Q: What does r²SCAN give for Ag2CuSbS4 [I-42m, No. 121]?
A: The net moment is 0.00 μB/atom.

Task: estimate the r2SCAN+rVV10 result for Bi7MoSb24S48 [Cm, No. 8].
Answer: density 5.03 g/cm³, energy above competing phases 48 meV/atom and cohesive energy 3.31 eV/atom